First-principles data

Calculations on the La-O pair (La(Ca)–O(F)) in fluorite CaF2 (charge 0, atom: Ca with 1 O at 2.31 Å and 7 F at 2.36 to 2.42 Å, 2.3 Å from the defect) with r2SCAN yield a net Bader charge on Ca in the ground state of 1.67 e and a change in Ca Bader charge relative to the perfect crystal of -0.02 e.